Computed values

Q: What does r²SCAN give for an additional indium atom in the amorphous WN matrix (relaxed from the largest voids, site-averaged) (remark: a learned potential made the glass)?
A: The Bader effective charge of In at the easiest hop's saddle, positive for electron loss is 1.11 e, the Bader volume of In at the transition state of the easiest hop is 15.6 Å^3, the In magnetic moment at the saddle point of the easiest hop is 0.0 μ_B and the d_NN(In) at the saddle point of the lowest-barrier hop is 2.16 Å.

Q: What does r²SCAN give for an In atom (neighbours O at 2.07, 2.14, 2.15, 2.16 and 2.22 Å; nearest metal Ga at 2.93 Å; 5.01 Å from the defect) at an O vacancy (charge +1; the missing O was bonded to 3 In and 1 Zn; nearest metals In at 2.0 Å, Zn at 2.1 Å, In at 2.2 Å, In at 2.6 Å and Zn at 3.6 Å) in amorphous In-Ga-Zn oxide (In:Ga:Zn = 2:1:2) (remark: not checked against measurements; a learned potential made the glass; this method's Ga and In couplings were 30 to 70% too small in two measured radicals; the isotropic part lacks core polarization; this form is never the stable one in HSE06)?
A: The isotropic hyperfine interaction with the indium-115 nucleus is 52.8 MHz, the principal value of A(¹¹⁵In) with the smallest magnitude is 52.2 MHz, the A_mid(¹¹⁵In) (hyperfine principal value of intermediate magnitude) is 52.6 MHz and the principal ¹¹⁵In hyperfine coupling constant of greatest magnitude is 53.6 MHz.

Task: estimate the LAK with a full core hole on r2SCAN geometries result for an O atom (neighbours Ga at 1.82 Å (which has 4 O), Zn at 1.98 Å (5 O), In at 2.14 Å (4 O); 2.4 Å from the defect) at an O vacancy (charge 0; the missing O was bonded to 1 In and 2 Ga; nearest metals Ga at 1.6 Å, In at 1.7 Å, Ga at 2.5 Å, Zn at 3.0 Å and Ga at 3.5 Å) in reduced-density amorphous InGaZnO4 (ρ = 5.53 g cm⁻³) (remark: such values missed their lab check; a learned potential made the glass).
Answer: O K-edge absorption onset shift relative to the same atom without the defect 0.01 eV and O K-edge XAS centroid shift vs. the same atom in the defect-free structure -0.04 eV

Task: estimate the r2SCAN+rVV10 result for the etch step (*N)3Si(NH2) + HF(g) → (*N)3SiF + NH3(g) (HF replacing NH2) on β-Si3N4(10-10) with 4.5 NH2 and 4.5 NH per nm² (1.32 nm² cell) (remark: the saddle covers only a later part of the step; charges from the smooth valence density).
Answer: Bader charge on the reacting Si in the TS 3.09 e, Bader charge on the reacting N in the TS -1.51 e, Bader charge on the reacting F in the TS -0.88 e and Bader charge on the reacting H in the TS 0.49 e

Task: estimate the rev-vdW-DF2 result for substitutional Mo on one Al site 4.0 Å below the Al-terminated Al3Ti(110) surface (remark: this method missed its lab check on pure metals).
Answer: energy to replace one aluminum atom with molybdenum using the elemental solids as reservoirs 0.82 eV

Task: estimate the r2SCAN on HSE06 geometries result for a W interstitial in monoclinic HfO2 (P2_1/c, #14) (charge -1, spin 1/2, about C1 symmetry, nucleus: O with 4 Hf at 2.15 to 2.26 Å, 3.03 Å from the atom with the most spin).
Answer: quadrupolar coupling constant χ of oxygen-17 -0.61 MHz and ∫(ρ↑ − ρ↓) dV over the atom's Voronoi cell 0.070 electrons

Q: What does RPBE on r2SCAN+rVV10 geometries give for one Au atom on free-standing monolayer 1H-MoTe2 with O in place of one Te of the upper face (remark: the same calculation in r2SCAN+rVV10 missed its lab check)?
A: The saddle-point energy for passing through, measured from the free-atom limit is 1.36 eV and the ΔE_TS for passing through the sheet (ref. adatom on pristine sheet) is 2.01 eV.

Task: estimate the r2SCAN+rVV10 result for Ta(NMe2)5 adsorbed on a free monolayer of WSe2 (coverage 0.66 × 10¹⁴ cm⁻², molecular state).
Answer: net charge of the adsorbed species by Bader partitioning -0.01 e and vacuum level shift ΔE_vac due to adsorption -0.36 eV

Task: estimate the transition-state theory on optB88-vdW//r2SCAN+rVV10 (no better than guessing on published processes) result for the initial uptake of tricarbonyl(trimethylenemethane)ruthenium after the inhibitor acetylacetone (enol) (100 Pa; a layer with a one-molecule gap in each cell wherever it stays) on clean C54 TiSi2(001) versus amorphous SiO2 with 4.1 OH groups per nm² (at 10 Pa precursor) (remark: r2SCAN+rVV10 missed its lab check on sticking probabilities; first steps on ideal surfaces, not a film's selectivity; one patch of a glass that a learned potential made; the reference surface relaxed to a lower form; the slab has a lower form; this approach missed its lab check on selectivity; uptake on TiSi2(001) is rough).
Answer: log10(rate on TiSi2(001) / rate on SiO2) at 150 °C 4.6

Task: estimate the scalar-relativistic MP2 result for a two-atom system of uncharged Se and I in free space (energy: CM frame, scattering: classical, potential: repulsive part, state: lowest found) (remark: not checked against measurements).
Answer: transport cross section at 100 eV 5.17 Å² and transport cross section at 300 eV 3.21 Å²

Q: What does ωB97X-D3(BJ) give for gaseous GaF3⁻ (doublet, anion of: gallium trifluoride)?
A: The harmonic vibrational frequency of mode 1 of 6 (ascending order) is 176 1/cm, the harmonic vibrational frequency of mode 2 of 6 (ascending order) is 178 1/cm, the harmonic vibrational frequency of mode 3 of 6 (ascending order) is 225 1/cm, the harmonic vibrational frequency of mode 4 of 6 (ascending order) is 551 1/cm, the harmonic vibrational frequency of mode 5 of 6 (ascending order) is 560 1/cm and the harmonic vibrational frequency of mode 6 of 6 (ascending order) is 561 1/cm.

Q: What does B3LYP-D4/C-PCM give for the second transition state in the aqueous cleavage of the Si-O bond of Si(OSiH3)(OH)2-OH (a cluster model of SiO2) by HF (3 further explicit waters, etchant at 1 mol/L, associative path; at this point: H transfer)?
A: The distance between the central Si and the leaving O is 1.658 Å and the modulus of the imaginary frequency ω_i is 471 1/cm.

Q: What does PBE0-D3(BJ) on r2SCAN+rVV10 geometries give for one Ne atom in a-Si:H with C_H = 10 at.% (simulation cell: H12Si108) (at the bottleneck of a single glass model, 11-ring of Si atoms, centered 1.47 Å from the nearest atom of the undeformed glass, closest gas–glass pair Ne–H at 2.11 Å) (remark: not checked against measurements; a learned potential made the glass; the top is approximate, as no saddle converged)?
A: The permeation activation energy E_P (maximum along the most favorable pathway through the glass, measured from the free gas) is 1.43 eV and the diffusion energy barrier ΔE_diff (top of the easiest pathway through the glass, with the lowest-energy site as zero) is 1.26 eV.

Task: estimate the r2SCAN + Landauer transport result for O at the Σ7 (321)[-111] symmetric tilt grain boundary in fcc Rh (interstitial, 3.7 solute atoms per nm²) (remark: this method missed its lab check on pure metals' clean boundaries; the solute changed the boundary's structure; may not be converged).
Answer: Δγ_GB (specific resistance change from the clean GB) -0.059 fΩ m², areal resistance 0.444 fΩ m², average reflection probability R 50.7 % and Landauer conductance per unit area 1.140 ×10¹⁵ S/m²

Q: What does r²SCAN give for 7 atomic planes of B1 TiN(111), Ti-terminated, between CsCl-type RuAl(110) electrodes (layers named in order from the bottom, domain matching 6:10:6 in surface cells, strain within 1.6%, close-packed rows offset in azimuth by 19° then 19° relative to the preceding layer) (remark: an idealized interface)?
A: The interface distance d_int between TiN and the bottom RuAl is 2.31 Å, the shortest interfacial Al-N distance, bottom RuAl to TiN is 3.62 Å, the shortest interfacial Al-Ti distance, bottom RuAl to TiN is 2.63 Å, the shortest interfacial Ru-N distance, bottom RuAl to TiN is 3.41 Å and the shortest interfacial Ru-Ti distance, bottom RuAl to TiN is 2.33 Å.

Task: estimate the HSE result for tetragonal (P42/nmc) ZrO2 with Sc on 6.25% of the cation sites and V on 6.25% of the cation sites (stress-free, one quasi-random Zr28Sc2V2O64 cell) (remark: not checked against measurements; the tetragonal cell is distorted, and is tetragonal only on average; the cell is held, and may deform if free).
Answer: orientationally averaged ε_∞ 4.74